- FePdCo4 (Pmm2): DFT (LDA) formation energy 0.06 eV per atom
- LiTlO (Pmmn): hybrid DFT (HSE06) volume 17.2 Å³ per atom
- Ni2HfY (P4/mmm): WC density of states within about 0.2 eV of the Fermi level 0.847 states/eV per atom, mean Fermi velocity 3.744 10⁵ m/s
- Zn4CoNb5 (P4/mmm): DFT (r2SCAN) transverse speed of sound in a polycrystal 2.876 km/s, elastic Debye temperature 382.7 K